Simulation summary

| formula | space group | functional | remark | result |
|---|---|---|---|---|
| MgPdAu4 | C2/m | r²SCAN | - | elastic constant (C44) 37.0 GPa; elastic constant (C55) 29.1 GPa; elastic constant (C66) 36.3 GPa; elastic constant (C15) 13.2 GPa; elastic constant (C25) -13.4 GPa; elastic constant (C35) 1.0 GPa |
| BaSb₂Se₄ | P2₁/c, #14 | HSE | - | calculated band gap 1.64 eV |
| Tl2AsHS4 | P1 | r2SCAN+rVV10 shifted to the HSE06 gap | - | refractive index at 589 nm (at 36° from c) 2.71; refractive index at 589 nm (nearly perpendicular to the bc plane) 2.83; refractive index at 589 nm (at 22° from b) 2.91 |
| Ag₂BiF₆ | Pmn2₁, #31 | r²SCAN | - | site moments (Ag) 0.32 μB |
| ordered BaMg₀.₅Zn₀.₅ | P4/mmm, #123 | r²SCAN | - | plasma frequency 3.80 eV; rms Fermi velocity 5.45 ×10⁵ m/s; resistivity times mean free path 19.1 ×10⁻¹⁶ Ω m²; lowest plasma frequency 3.12 eV; highest plasma frequency 4.10 eV; resistivity times mean free path along best axis 16.7 ×10⁻¹⁶ Ω m² |
| Cu₂LaPd₄ | I4/mmm, #139 | r²SCAN | - | interband ε2 (3 eV) 15; interband ε2 (5 eV) 7.0 |
| GaC₄N₂H₄I₃ | P1̄, #2 | r2SCAN+rVV10 shifted to the HSE06 gap | - | refractive index at long wavelengths 1.90; electronic permittivity 3.61; refractive index at 589 nm 1.97; birefringence at long wavelengths 0.178; birefringence at 589 nm 0.218; Abbe number 17 |
| Li4Dy3BiS8 | R-3m | HSE | 4f levels left out | calculated band gap with spin-orbit coupling 2.63 eV |